Computed values

We ran r2SCAN on H6InGaN2F6 (Cm, monoclinic) (biaxial ε∥ = +2%, (001) plane) (remark: doubtful) and found that its mh* (harmonic average over directions) is 4.354 mₑ.

When HgAsSb (P3m1, trigonal) is calculated with mBEEF, the V/N is 25.8 Å³ per atom.